Computed values

When an O atom (bonded to 4 In; 2.94 Å from the defect) at interstitial H (charge +1; as a hydroxyl; nearest metals In at 2.6 Å, Ga at 2.6 Å, In at 2.7 Å, Ga at 2.7 Å and Ga at 3.0 Å) in amorphous In-Ga-Zn-O (In:Ga:Zn = 2:2:1) is calculated with LAK on r2SCAN geometries (remark: such values missed their lab check; a learned potential made the glass), the NQCC C_Q for ¹⁷O is 3.01 MHz.